isolated Ni adatom at the A-type step (square microfacet) of Os(0001) by r²SCAN+rVV10 (remark: this method missed its lab check on barriers) → hopping activation energy along the base of the step 0.985 eV, energy barrier for an adatom at the upper step edge to hop down to the lower terrace 0.550 eV